Calculated properties

interstitial O in amorphous InGaZnO4 (cooled at 3 K/ps), at a site where it rests at charge 0 as a peroxide ion, with O bonded to In at 2.19 Å, In at 2.22 Å, Zn at 2.26 Å, and O bonded to Ga at 2.10 Å, Zn at 2.11 Å by r2SCAN (remark: a learned potential made the glass; not checked against measurements, and a related check on crystals missed; a single hole may be bound too weakly; one site in one model) -> (1-/0) thermodynamic transition level below the conduction band edge 0.73 eV, (2-/1-) thermodynamic transition level below the conduction band edge 0.92 eV, (1-/0) thermodynamic transition level above the valence band edge 0.83 eV, (2-/1-) thermodynamic transition level above the valence band edge 0.64 eV
interstitially incorporated O2 molecule in amorphous indium-zinc oxide (In:Zn molar ratio of 1:5), at a site beside a void where it rests at charge 0 as a triplet O2 molecule, with O bonded to Zn at 2.35 Å, Zn at 2.46 Å, and O bonded to Zn at 2.43 Å by HSE06 (remark: a learned potential made the glass; not checked against measurements, and a related check on crystals missed; one site in one model) -> (2-/0) thermodynamic transition level below the conduction band edge 0.65 eV, (1-/0) thermodynamic transition level below the conduction band edge 0.71 eV, (2-/1-) thermodynamic transition level below the conduction band edge 0.60 eV